Within r2SCAN, a (10-12) slab of hexagonal Mn5Si3 (space group No. 193) is found to have a surface energy of 1.73 J/m2. A (01-12) slab of rhombohedral Ca4MgTe5 (space group No. 166) was studied in r2SCAN+rVV10, where its surface energy equals 0.62 J/m2. Within RPBE, a (02-21) slab of trigonal NiIn3 (space group No. 164) (treated as non-magnetic) is found to have a surface energy of 0.51 J/m2. Within r2SCAN, a (111) slab of cubic Laves phase YRh2 is found to have a surface energy of 1.95 J/m2. Within r2SCAN, the (10-10) surface of Ti2VN3 (space group P63/mmc) is found to have a surface energy of 1.76 J/m2. Within r2SCAN+rVV10, a (001) slab of monoclinic Ag2W5S12 (space group No. 3) is found to have a surface energy of 0.13 J/m2.